Compound & Functional & Remark & Thermochemical threshold energy at 0 K [eV] \\
\hline
gas-phase electron-impact dissociative ionization e + RhF$_4$ → RhF$_3$⁺ + F + 2e & PBE0-D3(BJ)//ωB97X-D3(BJ) & not checked against measurements; a ground state's spin is unsure & 14.25 \\